{"compound": "Al₄Sb₂SnTe", "space_group": "I4̄2m", "method": "r2SCAN+rVV10", "BTE-calculated LTC along the a axis at room temperature using r2SCAN [W m-1 K-1]": 28.18, "κ_L along b at room temperature (r2SCAN, phonon BTE) [W m-1 K-1]": 28.18, "r2SCAN BTE lattice thermal conductivity along c at room temperature [W m-1 K-1]": 24.74, "κ-weighted median phonon MFP (r2SCAN, BTE, 300 K) [nm]": 266.4, "isotopically pure average lattice thermal conductivity at room temperature (r2SCAN, BTE) [W m-1 K-1]": 28.57, "r2SCAN+rVV10 four-phonon scattering fraction for heat-carrying modes at room temperature [%]": 14.4}
{"compound": "CuAl2-type FeGe₂", "system": "(101) face", "method": "r²SCAN", "vacuum work function [eV]": 4.53}
{"compound": "MgPt₂Sn₂", "space_group": "Pmmn", "method": "r2SCAN+rVV10", "density ρ [g/cm^3]": 11.10, "signed distance to the hull of all other phases (positive above) [meV/atom]": 46, "cohesive energy [eV atom⁻¹]": 4.83, "Fermi-level density of states [per eV per atom]": 0.28}
{"compound": "GdSbTe₃", "space_group": "R3m", "method": "HSE", "calculated direct band gap [eV]": 1.22}
{"compound": "As₆Mg₄Rh₇", "space_group": "Im3̄m", "method": "r²SCAN", "heat of formation [eV atom⁻¹]": -0.70}
{"compound": "BaY2O4", "space_group": "Pnma", "method": "r²SCAN", "density ρ [g/cm^3]": 5.77, "signed distance to the hull of all other phases (positive above) [meV/atom]": -29, "cohesive energy [eV atom⁻¹]": 6.68}
{"compound": "HgSnS3", "space_group": "P21/m", "method": "HSE06+D3", "volume [Å3/atom]": 22.7}
{"compound": "HfN₆Ta₃", "space_group": "P2₁/m", "method": "Meep, on r2SCAN", "extinction ratio of the wire grid at 365 nm [dB]": 21.0, "optical transmission through the wire-grid polarizer (WGP) at 365 nm [%]": 70}
{"compound": "O₆Se₂Ti", "space_group": "P2₁/c", "method": "HSE", "calculated direct band gap [eV]": 4.38}
{"compound": "B₂CoW₂", "space_group": "Immm", "method": "r²SCAN", "density ρ [g/cm^3]": 14.65, "signed distance to the hull of all other phases (positive above) [meV/atom]": -17, "cohesive energy [eV atom⁻¹]": 7.03, "Fermi-level density of states [per eV per atom]": 0.47}
{"compound": "Ca₂O₄Sn", "space_group": "Pbam", "method": "r2SCAN+rVV10", "shear modulus G [GPa]": 73, "Young's modulus E [GPa]": 185}
{"compound": "Zn3Mo2O9", "space_group": "P21/m", "method": "r²SCAN", "heat of formation [eV atom⁻¹]": -1.93}
{"compound": "O₄STe", "space_group": "Cc", "method": "r2SCAN+rVV10", "compression modulus [GPa]": 32}
{"compound": "Cs₂PtTe₂", "space_group": "Immm", "method": "r2SCAN+rVV10", "net spin moment [Bohr magnetons per atom]": 0.00}
{"compound": "InSm₂Te", "space_group": "P4/mmm", "method": "r²SCAN", "compression modulus [GPa]": 59}
{"compound": "Ca5Si2O8(SO4)", "space_group": "Pnma", "method": "Boltzmann equation in r2SCAN", "relative coherence contribution to the lattice thermal conductivity at room temperature (BTE, r2SCAN) [%]": 56.00, "mean relative phonon linewidth at room temperature (r2SCAN) [%]": 4.7}
{"compound": "Co₃Mo", "space_group": "P6̄m2", "system": "(112̄2) face", "method": "r²SCAN", "surface energy γ [J/m^2]": 2.09}
{"compound": "C₂Sc₂W", "space_group": "C2/c", "method": "r²SCAN", "rms Fermi velocity [10⁵ m/s]": 3.59, "plasma frequency along the a axis [eV]": 3.21, "plasma frequency along the b axis [eV]": 2.79, "plasma frequency for light polarized along c [eV]": 3.05}
{"compound": "CeRh₄Zn₃", "space_group": "R3̄m", "method": "r²SCAN", "net spin moment [Bohr magnetons per atom]": 0.00}
{"compound": "In₅Pd₂Sc₄", "space_group": "P2/m", "system": "(103̄) face", "method": "r²SCAN", "vacuum work function [eV]": 3.92}
{"compound": "Hf₂N₃Nd", "space_group": "P3̄m1", "method": "r2SCAN, with independent particles", "thin-film extinction coefficient (k) at λ = 193 nm": 1.32, "film refractive index at 193 nm": 2.47, "absorber thickness for OD = 3 at λ = 193 nm [nm]": 78}
{"compound": "Bi2WO6", "space_group": "Pca21", "method": "r²SCAN", "BTE-calculated LTC along the a axis at room temperature using r2SCAN [W m-1 K-1]": 2.29, "κ_L along b at room temperature (r2SCAN, phonon BTE) [W m-1 K-1]": 1.21, "r2SCAN BTE lattice thermal conductivity along c at room temperature [W m-1 K-1]": 2.42, "κ-weighted median phonon MFP (r2SCAN, BTE, 300 K) [nm]": 3.1, "isotopically pure average lattice thermal conductivity at room temperature (r2SCAN, BTE) [W m-1 K-1]": 1.98, "four-phonon contribution to the total scattering rate of heat-carrying phonons at room temperature (BTE, r2SCAN) [%]": 11.2}
{"compound": "Al₈Fe₄Tb", "space_group": "I4/mmm", "method": "r²SCAN", "volume [Å3/atom]": 14.6}
{"compound": "double perovskite Ba₂O₆ScTa", "space_group": "Fm3̄m", "method": "r²SCAN", "κ_L along the highest-κ direction at room temperature (r2SCAN, BTE) [W m-1 K-1]": 7.55}
{"compound": "Fe7GaAl4", "space_group": "Cm", "system": "(010) surface", "method": "r²SCAN", "vacuum work function [eV]": 4.48}
{"compound": "Co₂Sn₃Te₃", "space_group": "R3̄", "method": "r²SCAN", "net spin moment [Bohr magnetons per atom]": 0.00}
{"compound": "PSb₃Sn₂Zn₂", "space_group": "C2", "method": "AMSET without the carriers' screening of phonons (r2SCAN's bands fitted to HSE06's, with spin-orbit coupling)", "p-type Seebeck coefficient S (10¹⁹ cm⁻³, 600 K, AMSET) [μV/K]": 283, "Fröhlich scattering rate for holes in the pristine material at 600 K [per ps]": 15.4, "relative contribution of polar optical phonons to hole scattering in the pure crystal at 600 K [%]": 79, "electrical conductivity σ computed with AMSET for 10¹⁹ cm⁻³ hole doping at 600 K [S/cm]": 287}
{"compound": "HfSb₂Ti₂Zr", "space_group": "I4mm", "system": "wavelength: 555, thickness: 200", "method": "PBEsol, from the optical spectrum", "free-carrier plasma frequency ω_p [eV]": 3.39}
{"compound": "H₆Mg₂Os", "space_group": "Fm3̄m", "method": "r2SCAN with independent particles and HSE06's gap, at long wavelengths", "zero-frequency birefringence at the independent-particle level": 0.000, "independent-particle refractive index in the long-wavelength limit": 2.18}
{"compound": "GdCdSn", "space_group": "P-62m", "system": "(11-21) surface", "method": "r²SCAN", "surface energy γ [J/m^2]": 0.71}
{"compound": "LaZrIr", "space_group": "P4/nmm", "method": "r2SCAN+D4", "net spin moment [Bohr magnetons per atom]": 0.00}
{"compound": "O₇Sr₃TaTi", "space_group": "I4mm", "method": "r²SCAN", "remark": "the magnetic order is undecided", "net spin moment [Bohr magnetons per atom]": 0.06}